[r2SCAN with HSE06 band edges] monoclinic ZrO2 [P21/c], Pt on Zr's site (remark: spin-orbit coupling matters here, and is left out; less sure for a partly filled d or f shell; the carriers may be the host's own; a charge may not be stable; the host's gap may be too narrow): (2+/+) thermodynamic transition level above the valence band edge = 0.40 eV, (2+/+) thermodynamic transition level below the conduction band edge = 4.81 eV
[DD-RSH-CAM] monoclinic hafnium dioxide, Br_O, at the 4e position, surrounded by 3 hafnium and 1 oxygen atoms averaging 2.19 Å away (remark: a lower state may be missing; this method missed its lab check): (+/0) thermodynamic transition level above the valence band edge = 5.97 eV, (+/0) thermodynamic transition level below the conduction band edge = 0.81 eV, (0/-) thermodynamic transition level above the valence band edge = 6.34 eV, (0/-) thermodynamic transition level below the conduction band edge = 0.44 eV
[DD-r2SCAN] GaN (gallium(III) nitride), (V_Ga–F_i) defect complex, minimum-energy configuration at every charge state (remark: not checked against measurements): (-/2-) thermodynamic transition level above the valence band edge = 2.31 eV, pressure coefficient of the (-1/-2) transition level relative to the valence band maximum = 6 meV/GPa, ∂(E_CBM − ε(-1/-2))/∂P = 32 meV/GPa
[DD-r2SCAN] 4H-SiC [P63mc], Au on Si's site, on the hexagonal site of Si, net spin 3 μB at charge 0 and 2 μB at charge -1: (0/-) thermodynamic transition level above the valence band edge = 1.73 eV, (0/-) thermodynamic transition level below the conduction band edge = 1.78 eV
[r²SCAN] substitutional N on the O site in amorphous Ga-Zn-O (Ga:Zn = 2:1), O site, originally CN = 3 with r(O–Ga) = 1.82, 1.84 Å and r(O–Zn) = 1.95 Å (remark: a learned potential made the glass; not checked against measurements, and a related check on crystals missed; one site in one model): (+/-) thermodynamic transition level above the valence band edge = 1.00 eV
[r2SCAN with HSE06 band edges] cubic scandium(III) oxide [Ia-3], W_Sc, substitutional site 8a, coordination number 6 with O ligands, mean bond length at the site 2.12 Å (remark: spin-orbit coupling matters here, and is left out; less sure for a partly filled d or f shell; the host's gap may be too narrow): (3+/2+) thermodynamic transition level above the valence band edge = 2.60 eV, (3+/2+) thermodynamic transition level below the conduction band edge = 3.09 eV, (2+/+) thermodynamic transition level above the valence band edge = 3.43 eV, (2+/+) thermodynamic transition level below the conduction band edge = 2.26 eV, (+/0) thermodynamic transition level above the valence band edge = 3.90 eV, (+/0) thermodynamic transition level below the conduction band edge = 1.80 eV
[r²SCAN] AlN (aluminium nitride), H_i, overall spin moment 0 μB when the defect charge is +1, 1 μB when it is 0, metastable arrangement when it is +1 (remark: one charge is never the lowest (negative U); this method missed its lab check): (+/0) thermodynamic transition level above the valence band edge = 3.23 eV, (+/0) thermodynamic transition level below the conduction band edge = 1.67 eV
[r2SCAN+rVV10] monolayer penta-PdS2 (free-standing) containing Au_Pd (remark: such values missed their lab check): (+/0) thermodynamic transition level above the valence band edge = 0.46 eV, (+/0) thermodynamic transition level below the conduction band edge = 0.98 eV, CTL (+1/0) w.r.t. vacuum = -5.29 eV, (0/-) thermodynamic transition level above the valence band edge = 1.77 eV, (0/-) thermodynamic transition level below the conduction band edge = -0.34 eV, CTL (0/-1) w.r.t. vacuum = -3.98 eV